## gas-phase dissociation BH(OMe)⁺ → BH + OCH3⁺ (rearranged)
ωB97M-V//ωB97X-D3(BJ) results
remark: not checked against measurements
energy of dissociation at 0 K: 5.95 eV

## loss of H2O from gas-phase Fe(CO)3(OH2)⁺ to form Fe(CO)3⁺
ωB97M-V//ωB97X-D3(BJ) results
remark: not checked against measurements; a ground state's spin is unsure
energy of dissociation at 0 K: 1.30 eV